Simulation summary

Crystal	Functional	Remark	Energy of formation when neutral, molybdenum-rich, taking silicon from its diamond-structure crystal [eV]	Energy of formation when neutral, sulfur-rich, taking silicon from its diamond-structure crystal [eV]
Si substitutional at the Mo site of freestanding single-layer 2H-MoS2	DFT-HSE06	a lower bound, as the guest's own compounds aren't counted; not checked against measurements	4.42	1.50